DFT results

Compound & Case & Theory & Remark & Surface excess stress parallel to the cell edge of length 5.01 Å (positive values indicate tension) [N/m] & Tension-positive surface stress at right angles to the cell's 5.01 Å side [N/m] & Surface shear stress magnitude along the 5.01 Å cell vector [N/m] \\
\hline
freestanding (100)-oriented HfO$_2$ thin film 6 cation layers thick, cut from the ferroelectric orthorhombic Pca2_1 phase & c is the polar axis, O adatoms bound as peroxide, 2 per 25 Å² on each surface & r2SCAN+rVV10 & not checked against measurements & -1.40 & -1.75 & 2.79 \\